optB88-vdW//r2SCAN+rVV10 predicts that the reaction Hf(NMe2)4 → C8H23HfN4* + H* (by C-H scission, on the surface's metal atoms; Hf(NMe2)4 = tetrakis(dimethylamido)hafnium) at a full inhibitor layer of butanethiol (bound by BuSH → C4H9S* + ½ H2; 5.6 per nm²), less one molecule per cell, on bare TiN(100) surface (1.78 nm² supercell) (remark: not checked against measurements; from a constrained structure, not a true saddle; the reference layer relaxed to a lower form) has an energy of the transition state with respect to the separated reactants of 2.62 eV and a transition-state energy difference between the inhibited and uninhibited surfaces (inhibited − uninhibited, each at its best site) of 4.39 eV.